Computed values

Compound  Space group  Case  Method  Mean nearest-neighbour (NN) spacing [angstrom]  Film thickness measured between the outermost atomic centers [angstrom]  Minimum nearest-neighbour distance [angstrom]
Pb2CGe  R3m  (11-20) surface, 4.0 Å film  r²SCAN  2.338  3.285  2.197
ordered Cd0.25Zn0.75S0.5Te0.5(11-20) surface  No. 156  thickness t = 6.2 Å  HSE  2.438  4.745  2.258
Ta10Nb3(010) surface  No. 2  thickness t = 16.2 Å  r²SCAN  2.760  15.25  2.557
YScCr2O8  I-4m2  (100) surface, 10.4 Å film  r²SCAN  1.758  9.991  1.592